First-principles data

compound & symmetry & functional & remark & electron band mass [m0] \\
\hline
lithium gallium aluminum oxide Li$_2$GaAlO$_4$ & I$\bar{4}$ & PBEsol & - & 0.44 \\
Ga3AlSb2As2 & Fmm2 & HSE06 & doubtful & 0.14 \\
francium scandium sulfide FrScS$_2$ & P6$_3$/mmc & r2SCAN & - & 0.55 \\
ordered Mg$_{0.5}$Zn$_{0.5}$Se & R3m & PBEsol & - & 0.12 \\
Cd$_2$Mg$_4$S$_3$Se$_3$ & P3m1 & PBEsol & - & 0.17 \\
lithium niobium oxide LiNb$_3$O$_8$ & Cm & PBEsol & doubtful & 2.92 \\
SnHgS2 & R3m & optB88-vdW & - & 0.17 \\
MgMn$_3$STe$_3$ & Amm2 & r2SCAN & not the ground state; doubtful & 1.74 \\
lanthanum gold sulfide LaAuS$_2$ & C2/m & WC & - & 0.41 \\
Zn3As2O8 & P-1 & LDA & - & 0.33 \\
Cs$_2$Na$_3$LiAsP & Pm & r2SCAN & - & 0.18 \\
GaAlB2N4 & Pm & PBEsol & - & 0.79 \\
Sn6S3Te2Se & Cm & r2SCAN & doubtful: the gap is so narrow that the bands may be inverted & 0.15 \\
calcium magnesium nitride Ca$_3$Mg$_3$N$_4$ & C2 & r²SCAN+D4 & - & 0.21 \\
scandium tantalum niobium oxide Sc$_2$TaNbO$_8$ & P$\bar{1}$ & PBEsol & - & 0.68 \\
Zn$_2$SnSiO$_6$ & R3 & r2SCAN & - & 0.28 \\
Cd4MgHgSe5Te & Cm & r²SCAN+D3(BJ) & - & 0.09 \\
ScPbIO$_6$ & P312 & MS1 & - & 0.70 \\
Ge₂STeSe₂ & Cm & r²SCAN+D3(BJ) & - & 0.49 \\
K$_5$RbAu$_4$BrCl & Imm2 & r²SCAN+D4 & - & 0.34 \\
Ga4Se5S & Cm & LDA & - & 0.19 \\
CsKAuSb & P21/m & r²SCAN+D3(BJ)-ATM & - & 0.43 \\
calcium gallium oxide CaGa$_2$O$_4$ & Fd$\bar{3}$m & r²SCAN+rVV10 & - & 0.31 \\
In$_2$AlPAs$_2$ & P3m1 & PBEsol & - & 0.04 \\